Calculated properties

Cu2CdSiSe4 (I-4), +1.5% uniaxial strain along [001], other dimensions held by PBEsol -> directional harmonic mean hole mass ⟨1/m_h*⟩⁻¹ 0.144 m₀, strain energy E_s 1.277 meV/atom, uniaxial stress σ (positive in tension) 1.315 GPa
cubic beryllium sulfate (F-43m) by PBE (remark: doubtful) -> directional harmonic mean hole mass ⟨1/m_h*⟩⁻¹ 1.791 m₀